Q: What does r2SCAN+rVV10 give for RbScSe2 in R-3m, #166?
A: The static dielectric constant is 13.

Q: What does hybrid DFT (HSE06) give for PbO in P4/nmm?
A: The static dielectric constant is 14.
Measurements on it find a static permittivity of 25.9 (tetragonal).

Q: What does DFT (r2SCAN) give for Li2TaSbO6 in P2/c, #13?
A: The static dielectric constant is 24.

Q: What does hybrid DFT (HSE06) give for rubidium scandium double tungstate in P-3m1, #164?
A: The static dielectric constant is 7.

Q: What does DFT (r2SCAN) give for TlTiSbO6 in P312, #149?
A: The static dielectric constant is 23.

Q: What does PBE+U give for ZnCr2Se4 in Fd-3m?
A: The static dielectric constant is 14.

Q: What does r2SCAN+rVV10 give for Tl4Ta2S11 in P-1, #2?
A: The static dielectric constant is 14.

Q: What does hybrid DFT (HSE06) give for bismuth triborate in R3, #146?
A: The static dielectric constant is 6.
When BiB3O6 (α, C2) is measured, the static permittivity is 13.8 (single crystal, 298 K, eps33 component, constant stress, impedance method).

Q: What does r2SCAN+rVV10 give for KAlPo2 in I4/mcm, #140?
A: The static dielectric constant is 10.

Q: What does DFT (r2SCAN) give for NaI2F in P-6m2, #187?
A: The static dielectric constant is 15.

Q: What does DFT (r2SCAN) give for Na2LiVS4 in I-42m, #121?
A: The static dielectric constant is 13.

Q: What does r2SCAN+rVV10 give for pyrite-type MgSe2?
A: The static dielectric constant is 10.